First-principles data

At the DFT (r2SCAN) level, the (001) surface plane of černýite (Cu2CdSnS4) shows a specific surface energy of 0.33 J/m^2. At the DFT (r2SCAN) level, the (017) surface plane of Ta2VB4 [#71] shows a specific surface energy of 3.19 J/m^2. According to r2SCAN+rVV10, KAgSe [#63] (no spin) has a ΔHf of -0.76 eV per atom. Measurements on Mo2C (phase not stated) find a density of 8.9 g/cm³ (given as specific gravity). Measurements on Mo2C (β, hexagonal, P63/mmc) find a cohesive energy of 7.18 eV per atom (atomization energy from thermochemical data at 298 K). According to DFT (r2SCAN), Mo2C [#162] has a mass density of 9.07 g/cm³, a ΔE vs. competing phases of 19 meV atom⁻¹, an E_coh per atom of 6.41 eV per atom and a density of states at the Fermi energy of 0.64 per eV per atom. At the r2SCAN+D4 level, AsTeSe4 [#12] shows a magnetization M of 0.00 Bohr magnetons per atom. According to r2SCANh, Rb2Bi(IO3)5 [#39] has a ΔHf of -0.69 eV per atom. According to DFT (PBEsol), the (101) surface plane of LaPd2Ga [#62] has a WF of 2.84 eV. At the the study of a defect (r2SCAN+rVV10, against HSE06's band edges) level, Tl on Mg's site in MgTe [F-43m] shows a defect formation energy at mid-gap under the most favorable growth conditions of 0.88 eV.